compound; space group; case; functional; remark; result
cubic Y2O3; -; Si incorporated on the Y sublattice, Y site in a shell of 6 O, mean radius 2.28 Å, charge states +1 and 0 with net moments of 0 μB and 1 μB respectively; HSE06 hybrid DFT; "one charge is never the lowest (negative U); such energies were too low in their lab check"; vertical photoionization energy (electron release from charge 0) 1.87 eV
Hf1 O2; #29; Si incorporated on the Hf sublattice, spin magnetic moments of 0 and 1 μB in charge states 0 and -1, respectively, metastable in charge state 0; HISS; such values missed their lab check; "vertical photoionization energy (electron release from charge -1) 3.71 eV; vertical emission energy if radiative (hole capture at charge -1) 3.25 eV"
monoclinic Ga2O3; -; S–vacancy complex (S_{O}–V_{Ga}), Ga site: 4-fold O coordination, mean distance 1.84 Å, O site: 3-fold Ga coordination, mean distance 1.87 Å, net moment 0 μB (q = +1) and 1 μB (q = 0); HSE06 hybrid DFT; "one charge is never the lowest (negative U); the same atoms are lower as another defect; it has rearranged away from the named sites; such energies were too low in their lab check"; vertical photoionization energy (electron release from charge 0) 3.13 eV
α-quartz SiO2; -; Zr–O complex (Zr_{Si}–O_{i}), overall spin moment 0 μB when the defect charge is 0, 1 μB when it is -1; HISS; "a lower electronic state was found; such values missed their lab check"; "vertical photoionization energy (electron release from charge -1) 7.83 eV; vertical emission energy if radiative (hole capture at charge -1) 1.14 eV"
α-quartz GeO2; #152; Mg incorporated on the Ge sublattice, spin magnetic moments of 0 and 1 μB in charge states 0 and -1, respectively, metastable in charge state -1; r2SCAN meta-GGA; "it has rearranged away from the named sites; such energies were too low in their lab check"; "vertical photoionization energy (electron release from charge -1) 2.19 eV; vertical emission energy if radiative (hole capture at charge -1) 2.02 eV"
rutile TiO2; #136; F incorporated on the O sublattice, overall spin moment 0 μB when the defect charge is +1, 1 μB when it is 0; HSE06 hybrid DFT; "depends on the cell's size; such energies were too low in their lab check"; vertical photoionization energy (electron release from charge 0) 1.36 eV
monoclinic ZrO2; #14; Tc incorporated on the Zr sublattice, spin magnetic moments of 2 and 1 μB in charge states -3 and -4, respectively, metastable in charge state -3; DD-r²SCAN; "one charge is never the lowest (negative U); such values missed their lab check"; vertical photoionization energy (electron release from charge -4) 2.20 eV